Calculated properties

formula & space group & functional & remark & result \\
\hline
La2Pd5Au12 & R-3m & DFT (r2SCAN) & - & average Bader volume of La 21.5 Å3; average Bader volume of Pd 16.2 Å3; average Bader volume of Au 19.8 Å3 \\
tetragonal SrCa2Ag3 & P4/mmm & DFT (r2SCAN) & - & ε_2^inter(0.5 eV) 15; ε_2^inter(0.75 eV) 5.1; ε_2^inter(1 eV) 3.5; ε_2^inter(1.25 eV) 4.3; ε_2^inter(1.5 eV) 5.6; ε_2^inter(2 eV) 10 \\
triclinic TlC3H2Se & P-1 & DFT (r2SCAN) & - & bandgap pressure coefficient α_P -106 meV/GPa; calculated volumetric deformation potential of the energy gap 1.66 eV; calculated direct-gap volume deformation potential a_V 1.13 eV; bulk modulus B 15.6 GPa \\
orthorhombic NH4I3 & Pnma & r2SCAN+rVV10 & - & average Bader volume of N 16.2 Å3; average Bader volume of H 3.3 Å3; average Bader volume of I 45.8 Å3 \\
NaCuCl3 & P-1 & hybrid DFT (HSE06) & - & size of the largest magnetic moment inside any copper atomic sphere 0.65 μB; size of the largest magnetic moment inside any chlorine atomic sphere 0.15 μB \\
orthorhombic V6CrFe5 & Immm & DFT (r2SCAN) & - & mean Bader charge on vanadium atoms 0.74 e; mean Bader charge on chromium atoms -0.35 e; mean Bader charge on iron atoms -0.81 e \\
hexagonal Y3InO & P63/mmc & DFT (r2SCAN) & - & bulk modulus B 73 GPa \\
rhombohedral InCl3 & R-3 & r2SCAN with spin–orbit coupling & - & valence-band spin splitting 0.00 meV; α (VB spin splitting) 0.00 eV Å; SOC-induced conduction-band spin splitting 0.00 meV; conduction band spin splitting parameter α_c 0.00 eV Å \\
orthorhombic ordered Ba0.6Sr0.2Ca0.2 & Cmcm & DFT (r2SCAN) & metallic, and in good metals electrons carry most of the heat & ratio of bulk modulus to shear modulus 1.89; longitudinal sound velocity 2.32 km/s; transverse elastic wave velocity v_t 1.29 km/s; Debye velocity 1.44 km/s; Θ_D 110 K; minimum lattice thermal conductivity 0.18 W m⁻¹ K⁻¹ \\
monoclinic Rb2NpO2F4 & C2/m & DFT (r2SCAN) & - & electron m* (∥ b) 9.7 m_e \\
orthorhombic Y3ScSn2C & Immm & DFT (r2SCAN) & - & centre of gravity of the occupied Sn 5p states with respect to the Fermi energy -2.03 eV; C 2p orbital occupancy per atom 3.4; centre of gravity of the occupied C 2p states with respect to the Fermi energy -2.54 eV \\
monoclinic Ac5Sn2O12 & C2/m & hybrid DFT (HSE06) & - & calculated band gap in one spin channel 4.65 eV \\